Crystal	Space group	Functional	Electrons per atom (filled shells, N 2p)	Band centre from the valence band top (filled shells, N 2p) [eV]	Electrons per atom (filled shells, H 1s)	Band centre from the valence band top (filled shells, H 1s) [eV]	Electrons per atom (filled shells, Co 3d)	Band centre from the valence band top (filled shells, Co 3d) [eV]
C14H18Co2N2O14	P-1	r2SCAN+U+rVV10	3.2	-4.68	0.5	-6.82	7.2	-2.23